Simulation summary

Calculations on a Pd_{Si} center in α-quartz SiO2 (spin state with total moment 2 μB for defect charge 0 and 1 μB for defect charge -1, metastable form of the defect at charge -1) with hybrid DFT (HSE06) (remark: the spin is unsure; a lower state was found; such values missed their lab check) yield an emission FWHM at 0 K for electron capture in charge state 0 of 0.57 eV and an emission bandwidth at 0 K for hole capture by a center of charge -1 of 0.56 eV. Calculations on a Zn atom (bonded to 5 O at 1.99 to 2.35 Å) in a-InGaZnO4 (cooling rate 270 K/ps) (defect-free, melt-quenched sample 5) with r²SCAN with semicore states (remark: such values missed their lab check; a learned potential made the glass) yield a C_Q(⁶⁷Zn) of 23.3 MHz.